Computed values

r2SCAN gives wurtzite-stannite Li2CdGeS4 a theoretical density of 3.18 g/cc, a formation energy with respect to competing phases of -29 meV/atom and a cohesive energy of 3.49 eV per atom.

r2SCAN gives ordered Ba0.5Sr0.5O (space group No. 194) a theoretical density of 5.68 g/cc, a formation energy with respect to competing phases of 16 meV/atom and a cohesive energy of 5.22 eV per atom.

r2SCAN+rVV10 gives NbBr4F (space group No. 87) a theoretical density of 4.28 g/cc, a formation energy with respect to competing phases of 34 meV/atom and a cohesive energy of 3.71 eV per atom.

r2SCAN gives Y3Pt4Si4 (space group No. 71) a theoretical density of 9.44 g/cc, a formation energy with respect to competing phases of 14 meV/atom, a cohesive energy of 6.11 eV per atom and a Fermi-level density of states of 0.58 per eV per atom.

PBE gives Ni3S8 (space group No. 148) a theoretical density of 4.06 g/cc, a formation energy with respect to competing phases of 68 meV/atom, a cohesive energy of 3.70 eV per atom and a Fermi-level density of states of 0.65 per eV per atom.

r2SCAN+U gives MnB2O4 (space group No. 4) a theoretical density of 3.79 g/cc and a formation energy with respect to competing phases of 22 meV/atom.

r2SCAN gives Sc2AgAl3 (space group No. 194) a theoretical density of 4.27 g/cc, a cohesive energy of 4.09 eV per atom and a Fermi-level density of states of 0.68 per eV per atom.

r2SCAN+rVV10 predicts that Tl2TeSe4 (space group No. 63) has a theoretical density of 6.94 g/cc, a formation energy with respect to competing phases of 10 meV/atom and a cohesive energy of 2.79 eV per atom.